| crystal | symmetry | system | method | remark | result | observed |
|---|---|---|---|---|---|---|
| FeCoAl12 | Amm2 | neutral Al vacancy (next to 9 Al and 2 Co), 28-atom cell | LAK | - | electronic DOS in a window of about ±0.4 eV centered on the Fermi energy 0.298 states/eV per atom | - |
| hexagonal Nb4WC2N3 | P-6m2 | neutral W vacancy defect, 40-atom cell, from the pure elements | DFT (r2SCAN) | - | formation energy E_f 3.37 eV | - |
| rhombohedral SrNi4O8 | R-3m | - | N12 | - | electronic DOS in a window of about ±0.4 eV centered on the Fermi energy 0.649 states/eV per atom; spin polarisation in the vicinity of the Fermi level 47.03 %; maximum local spin moment 0.952 μB | - |
| BaMgPtGe2 | I-4m2 | (100) surface, 6.6 Å film | DFT (LDA) | - | E_vac − E_F 3.59 eV | - |
| monoclinic InGa3N2As2 | Pm | - | DFT (r2SCAN) | - | lattice constant a 6.075 angstrom; cell length b 3.660 angstrom; lattice constant c 6.386 angstrom | - |
| Sc10In3Te3 | P-62m | neutral Sc-on-In antisite, 32-atom cell | DFT (r2SCAN) | - | mean outward NN displacement Δr around the defect -0.001 angstrom; max. displacement of host atoms 0.420 angstrom | - |
| WMo | P4/nmm | (100) surface, 6.7 Å film | DFT (r2SCAN) | - | E_vac − E_F 4.81 eV | - |
| AgInS2 | Pna21 | - | MS1 | doubtful: it includes the strain energy of another functional's geometry | formation energy per atom -0.42 eV/atom | - |
| LaYSeS | R3m | Hf substituting for Y, 1 in 7 | GAM | doubtful: it includes the strain energy of another functional's geometry | substitutional energy 2.29 eV | - |
| cubic Nb4SbSe8 | F-43m | (001) facet, 15.8 Å film | DFT (r2SCAN) | - | E_vac − E_F 4.87 eV | - |
| triclinic Al7As2Sb5 | P1 | - | hybrid DFT (HSE06) | - | theoretical largest gap near E_F 1.023 eV; theoretical highest occupied to lowest unoccupied eigenvalue gap 1.023 eV | - |
| rhombohedral Mg3Zn4Se7 | R3m | - | hybrid DFT (HSE06) | - | lattice constant a 4.101 angstrom; lattice constant c 70.63 angstrom | - |
| cubic Zr6PtPd | Pm-3 | substitutional Hf impurity at the Zr site, 1 in 24 | hybrid DFT (HSE06) | - | electronic DOS in a window of about ±0.4 eV centered on the Fermi energy 0.807 states/eV per atom | - |
| monoclinic Cu2SiS3 | - | (010) facet, 16.6 Å film | DFT (PBEsol) | - | ionization energy 5.29 eV | - |
| tetragonal Cs2MoOF5 | I4mm | - | DFT (r2SCAN) | - | theoretical band-gap energy 1.69 eV | - |
| tetragonal MoGeO4 | I41md | neutral Mo vacancy defect, 24-atom cell, from the pure elements | hybrid DFT (HSE06) | doubtful: it includes the strain energy of another functional's geometry | formation energy E_f 5.46 eV | - |
| WMo9 | P4/mmm | (110) surface, 8.9 Å film | hybrid DFT (HSE06) | - | theoretical band-gap energy 0.00 eV | - |
| orthorhombic ordered Mg0.5Hg0.5Te | Pmn21 | substitutional Cd impurity at the Hg site, 1 in 8 | DFT (r2SCAN) | - | substitutional energy -0.76 eV | - |
| orthorhombic CoPSe | Pbca | - | hybrid DFT (HSE06) | - | theoretical band-gap energy 1.49 eV | - |
| orthorhombic Co2InAg3Cu4 | Amm2 | - | TM | - | electronic DOS in a window of about ±0.4 eV centered on the Fermi energy 0.500 states/eV per atom; spin polarisation in the vicinity of the Fermi level -34.24 %; maximum local spin moment 1.590 μB | - |
| TaRuPd2 | P4/mmm | Hf substituting for Ta, 1 in 8 | DFT (PBEsol) | - | electronic DOS in a window of about ±0.4 eV centered on the Fermi energy 0.688 states/eV per atom | - |
| monoclinic Au3Sn2Bi2 | C2/m | (110) facet, 12.1 Å film | DFT (PBEsol) | - | E_vac − E_F 4.45 eV | - |
| scheelite-type CaWO4 | - | substitutional Ba impurity at the Ca site, 25% Ba | hybrid DFT (HSE06) | - | lattice constant a 5.384 angstrom; lattice constant c 11.70 angstrom; mean distance between the dopant and its 8 nearest neighbours 2.660 angstrom; ΔV_atom/V_atom 7.375 % | - |
| WMo2S5Te | Cm | - | r²SCAN+D3(BJ) | - | hole effective mass (harmonic mean over directions) 0.844 m_e | - |
| cubic VRuRhZn | F-43m | (110) facet, 8.4 Å film | DFT (r2SCAN) | - | γ_surf 2.50 J/m^2 | - |
| TaNb3O8F4 | Pmm2 | - | DFT (r2SCAN) | doubtful | hole effective mass (harmonic mean over directions) 1.417 m_e | - |
| hexagonal LiIO3 | P63 | (10-10) facet, 4.7 Å film | HSE06@PBE | - | electron affinity 1.47 eV | - |
| Y2GaTe | Cmcm | (001) surface, 10.3 Å film | DFT (LDA) | - | E_vac − E_F 3.35 eV | - |
| hexagonal Ti6PtGe2 | P-62m | neutral Ti-on-Ge antisite, 27-atom cell | r²SCAN+rVV10 | - | electronic DOS in a window of about ±0.4 eV centered on the Fermi energy 0.957 states/eV per atom | - |
| rhombohedral Al8C3N4 | R-3m | substitutional Mg impurity at the Al site (next to 3 C), 1 in 24 | DFT (PBEsol) | - | electronic DOS in a window of about ±0.4 eV centered on the Fermi energy 0.130 states/eV per atom | - |
| vysotskite (PdS) | P42/m | - | HSEsol | - | theoretical band-gap energy 0.80 eV | band gap = 1.6 eV (approximate, n-type) |
| trigonal Cd3Se2Te | P31m | substitutional Sb impurity at the Cd site (next to 4 Se), 1 in 18 | hybrid DFT (HSE06) | doubtful | theoretical largest gap near E_F 0.740 eV | - |